| crystal | space group | case | method | remark | result |
|---|---|---|---|---|---|
| the gas-phase dissociation SiHFClI⁺ → SiHClI⁺ + F | - | - | ωB97M-V//ωB97X-D3(BJ) | not checked against measurements | reaction energy for dissociation at 0 K 4.19 eV |
| fluorinated monoclinic ZrO2(-111), with 18.0 F per nm² | - | reaction ZrBr2* + 2 F* → Zr vacancy + ZrF2Br2(g) at a top Zr atom (originally bonded to already come out onto the surface, 6.4 Å from its site, and has 6 F), in a rebuilt form of the surface, 1.33 nm² cell | r2SCAN+rVV10 | not checked against measurements; the surface has many rebuilt forms, and lower ones may exist; the surface is metastable, as it has a lower form | energy to desorb the etch product 2.44 eV |
| amorphous InGaZnO4 of low density (5.53 g/cm³) | - | O atom (bonded to 2 In and 1 Ga; 3.18 Å from the defect) at interstitial H (charge +1; as a hydroxyl; nearest metals Ga at 2.4 Å, Ga at 2.5 Å, In at 2.7 Å, Ga at 2.8 Å and In at 3.5 Å) | r²SCAN | not checked against measurements; a learned potential made the glass; without the cell's charged background, about 0.2 eV higher per unit of positive charge; with the core hole its sign may differ | O 1s XPS binding energy shift (initial-state approximation) referenced to the mean of all O sites in the defect-free film 0.20 eV; initial-state ΔBE(O 1s) vs. the same atom without the defect 0.23 eV |
| otherwise clean Si(001)-2×1 | - | band of the Si-H stretch of SiH bonded to three Si (one mode per cell) at the reacting site before the step Cl* + H* → HCl(g) (at the two atoms of one dimer (Si-Cl and Si-H)), 2.4 nm² cell | r2SCAN+rVV10 | - | harm. freq. 2173 cm^-1; anharmonic frequency (Morse estimate) 2093 cm^-1; harmonic vibrational frequency upon H-to-D isotopic substitution 1563 cm^-1 |
| delta-ZnCl<sub>2</sub> (100) | - | reaction Zn* + 2 Cl* + 2 N2H4(g) → Zn vacancy + ZnCl2(N2H4)2(g) at a top Zn atom (originally bonded to 4 Cl), simulation cell with a 1.82 nm² cross-section parallel to the surface | rev-vdW-DF2//r2SCAN+rVV10 | not checked against measurements | energy of the overall reaction per atom removed 0.38 eV |
| rhombohedral yttrium oxyfluoride | R-3m | W interstitial (W<sub>i</sub>) | r²SCAN | the spin is unsure; a lower state may be missing | unpaired electron count at charge 0 0.0 |
| O_ad on free-standing ML 2H-WTe<sub>2</sub> | - | - | rev-vdW-DF2 | the same atoms are lower as another defect; such values missed their lab check | trap level E<sub>t</sub> − E<sub>v</sub> (0/1-) 1.35 eV; trap depth E<sub>c</sub> − E<sub>t</sub> (0/1-) -0.25 eV; vacuum-referenced (0/-1) charge transition level -3.55 eV |
| Σ13 (320)[001] symmetric tilt grain boundary in rutile TiO2 | - | - | r²SCAN | may depend on the cell's size | r<sub>max</sub> of interstitial sites (site centre to nearest nucleus) 2.35 Å |
| amorphous In-Zn oxide (In:Zn = 1:1) | - | H atom (neighbours In at 1.85 Å (which has 4 O), Zn at 1.86 Å (4 O); nearest O at 2.72 and 2.80 Å) at an O vacancy holding two H (charge +2; as one H on metal and a hydroxyl; the missing O was bonded to 2 In and 1 Zn; nearest metals Zn at 1.9 Å, In at 2.0 Å, In at 2.3 Å, In at 3.2 Å and In at 3.4 Å) | r²SCAN | such values missed their lab check, which had only other elements; a learned potential made the glass | ²H QCC (C_Q) 0.049 MHz; asymmetry parameter of the nuclear quadrupole interaction 0.49 |
| amorphous In-Ga-Zn oxide (In:Ga:Zn = 3:1:2) | - | O atom (neighbours Ga at 1.90 Å (which has 4 O), Zn at 2.04 Å (3 O), In at 2.17 Å (6 O), In at 2.49 Å (6 O); 3.14 Å from the defect) at an O vacancy (charge +1; the missing O was bonded to 1 In, 1 Ga and 2 Zn; nearest metals Zn at 2.1 Å, Zn at 2.1 Å, In at 2.5 Å, Ga at 2.9 Å and Ga at 3.2 Å) | r²SCAN | not checked against measurements; a learned potential made the glass; it may ionize in a larger cell; this form is never the stable one in HSE06 | Fermi contact coupling A<sub>iso</sub> of ¹⁷O -60.3 MHz; principal ¹⁷O hyperfine coupling constant of smallest magnitude -54.5 MHz; intermediate-magnitude principal value of the ¹⁷O hyperfine tensor -54.6 MHz; ¹⁷O hyperfine principal value (largest in magnitude) -71.6 MHz |
| gaseous PHEt | - | name: ethylhydridophosphorus | CCSD(T)//ωB97X-D3(BJ) | not checked against measurements | IE_v 8.71 eV; adiabatic ionization energy (AIE) including structural rearrangement of the cation 7.98 eV; vertical electron affinity 0.87 eV; AEA 1.00 eV; anion vertical detachment energy 1.00 eV |
| HfO<sub>2</sub>(-111) (monoclinic, clean surface) | - | ordered monolayer of the carboxylic acid C13H10O2 (R-COOH → RCOO* + H*, R = biphenyl-4-yl, H* on a surface anion) | rev-vdW-DF2 | not checked against measurements; a small difference, which magnifies errors | incremental reaction energy per added molecule (2.29 → 4.58 nm⁻², negative if exothermic) -2.4 eV |